Task: estimate the HSE result for monoclinic C12H6O2Br4 (space group C2).
Answer: calculated least direct gap 4.09 eV and calculated band gap with spin-orbit coupling 3.99 eV

Q: What does GW (G₀W₀@r2SCAN) give for RbHoSe2 (space group R-3m) (remark: 4f levels left out)?
A: The calculated least direct gap is 4.39 eV, the quasiparticle weight at valence top is 0.79 and the quasiparticle weight at conduction bottom is 0.81.

Task: estimate the HSE result for orthorhombic Ba2HCl3 (space group Ibam).
Answer: calculated least direct gap 5.42 eV and calculated band gap with spin-orbit coupling 5.23 eV

Task: estimate the r²SCAN result for KMgPO4 (space group P21/c).
Answer: calculated least direct gap 5.43 eV

Task: estimate the HSE result for tetragonal Au2CdAt4 (space group I-42m).
Answer: calculated least direct gap 0.87 eV and calculated band gap with spin-orbit coupling 0.00 eV

Q: What does HSE give for Cs2NaRhBr6 (space group P-3m1)?
A: The calculated least direct gap is 2.99 eV and the calculated band gap with spin-orbit coupling is 2.90 eV.

Q: What does r2SCAN+rVV10 give for trigonal LiTl2RhBr6 (space group P-3m1)?
A: The calculated least direct gap is 1.68 eV and the calculated band gap with spin-orbit coupling is 1.47 eV.

Task: estimate the HSE result for monoclinic Rb2CN2 (space group C2/m).
Answer: calculated least direct gap 4.17 eV and calculated band gap with spin-orbit coupling 4.17 eV

Q: What does r²SCAN give for monoclinic Na3YSc2S6 (space group C2/m)?
A: The calculated least direct gap is 2.70 eV.

Task: estimate the HSE result for NbSBr3 (space group C2/c).
Answer: calculated least direct gap 1.84 eV and calculated band gap with spin-orbit coupling 1.82 eV

Q: What does HSE give for Co2O3 (space group Pbcn)?
A: The calculated least direct gap is 3.60 eV and the calculated band gap with spin-orbit coupling is 3.60 eV.
In experiments on Co2O3 (phase not stated), the band gap is 1.8 eV (approximate value).

Task: estimate the HSE result for trigonal BaInMoF6 (space group P-3).
Answer: calculated least direct gap 2.94 eV